Computed values

Crystal & Case & Functional & Remark & Result \\
\hline
P vacancy-O complex in the near-interface region of Al$_{2}$O$_{3}$ on In-terminated (001) InP & 2.0 Å into the InP from interface 1, the upper cation-terminated (001) face of InP against Al2O3 & HSE06 & one site in one model; a metastable level; includes a wider rearrangement of the stack; this method missed its lab check & E$_{t}$ − E$_{v}$ (+1/0), InP 1.32 eV; E$_{t}$ − E$_{v}$ (0/-1), InP 0.79 eV \\
threefold-coordinated In atom (two P neighbors, one O neighbor, one dangling bond) near the HfO$_{2}$/In-terminated InP(001) interface & 1.0 Å into the InP from interface 2, the lower cation-terminated (001) face of InP against HfO2 & TASK & one site in one model; one charge is only metastable; the carrier is trapped on other atoms nearby; a charge may be bound only by the small cell; the same calculation in HSE06 failed its lab check on Si and SiC & E$_{t}$ − E$_{v}$ (+1/0), InP 1.95 eV \\